DFT results

Q: What does HSE give for Na2CuO2 (Immm, #71)?
A: The calculated band gap is 2.40 eV.